DFT results

crystal	system	theory	remark	E_seg^FS (substitutional site in bulk Ir → most stable site on either fracture surface, negative = bound) [eV]
Al solute at the Σ3 (112)[1-10] STGB in fcc Ir	one solute atom per 0.72 nm²	DFT-r2SCAN	not checked against measurements	-0.65